## Ga6NP5 (C222), neutral O interstitial, 24-atom cell, from the pure elements
MACE-MPA-0+D3(BJ) (machine-learned potential) results
E<sub>f</sub>: -1.35 eV

## Ir<sub>3</sub>Cu (C2/m, no. 12), neutral C interstitial, iridium-rich, 36 atoms/cell
r²SCAN+SOC results
remark: doubtful: it includes the strain energy of another functional's geometry
E<sub>f</sub>: 1.94 eV

## CaAu7 (Fm-3m), neutral Ca vacancy, 32-atom cell, Au-rich
MS-B86bl results
remark: doubtful: it includes the strain energy of another functional's geometry
E<sub>f</sub>: 0.50 eV

## Y<sub>3</sub>In<sub>3</sub>TiS<sub>8</sub> (R-3m, no. 166), neutral H interstitial, 30-site supercell, all Δμ = 0 relative to the elemental phases
DFT (PBEsol) results
E<sub>f</sub>: 0.85 eV

## HfCrFeAl (F-43m), neutral Hf vacancy, 32-atom cell, from the pure elements
SCAN+rVV10 results
remark: doubtful: it includes the strain energy of another functional's geometry
E<sub>f</sub>: 4.56 eV

## MgMn<sub>2</sub>Cl<sub>6</sub> (C2/m, no. 12), neutral Cu interstitial, 36-site supercell, all Δμ = 0 relative to the elemental phases
r²SCAN+rVV10 results
remark: not the ground state
E<sub>f</sub>: 2.83 eV

## TaNb<sub>2</sub>Ir (P4<sub>2</sub>/mmc, no. 131), neutral Ir antisite on the Ta site, 32-site supercell, all Δμ = 0 relative to the elemental phases
r2SCAN meta-GGA results
E<sub>f</sub>: -0.03 eV

## CaAu<sub>2</sub>Ge<sub>2</sub> (I4/mmm, no. 139), neutral H interstitial, 25-site supercell, all Δμ = 0 relative to the elemental phases
vdW-DF results
remark: doubtful: it includes the strain energy of another functional's geometry
E<sub>f</sub>: 0.88 eV